Crystal  Theory  Remark  Interfacial distance [Å]
CoAl(110) on NbN(110) (rock salt structure)  r2SCAN+rVV10  -  2.11
film of Ag(111) on rutile-type GeO2(110)  r2SCAN+rVV10  -  2.04
film of Au(001) on Hf-terminated SrHfO3(101)  r2SCAN+rVV10  -  2.29
film of Au(001) on ZnWO4(010)  r2SCAN+rVV10  -  2.37
film of Cu3Au(111) on KCl(110)  r2SCAN+rVV10  -  2.75
Mg(0001) on CaF2(110) (fluorite structure)  r2SCAN+rVV10  -  2.60
film of NiAl(110) on tetragonal zirconia-type ZrO2(001)  r2SCAN+rVV10  -  2.00
film of RuAl(110) on Sn-terminated CaSnO3(010)  r2SCAN+rVV10  the interface didn't stay intact  1.03
CuAu(101) on AlN(10−10) (wurtzite structure)  r2SCAN+rVV10  -  2.22
RuAl(110) on Ta-ended TaN(0001) (ε-TaN structure)  r2SCAN+rVV10  -  2.14
film of Nb(110) on baddeleyite-type HfO2(111)  r2SCAN+rVV10  -  1.37
film of Ni(001) on Nb-terminated Nb2AlC(0001)  r2SCAN+rVV10  -  2.12
Cr(110) on TaSi2(11−21) (C40 structure)  r2SCAN+rVV10  -  1.92
film of Cr(110) on Zr-terminated SrZrO3(101)  r2SCAN+rVV10  -  1.96
film of Mo(110) on β-gallia-type Ga2O3(010)  r2SCAN+rVV10  the interface didn't stay intact  1.21
film of RuAl(110) on CaO(110)  r2SCAN+rVV10  -  2.32
film of Pd(111) on BeAl2O4(100)  r2SCAN+rVV10  -  1.97
Rh(111) on TiO2(001) (anatase structure)  r2SCAN+rVV10  -  1.96
film of Pd(111) on MgAl2O4(001)  r2SCAN+rVV10  -  2.41
film of Pd(001) on LiF(001)  r2SCAN+rVV10  -  2.73
Ca(111) on ZnO(10−10) (wurtzite structure)  r2SCAN+rVV10  -  1.53
Zr(0001) on TiN(001) (rock salt structure)  r2SCAN+rVV10  -  2.24
film of Nb(110) on YF3(010)  r2SCAN+rVV10  -  2.30
film of Cu(111) on Pt-terminated PtCoO2(0001)  r2SCAN+rVV10  -  2.19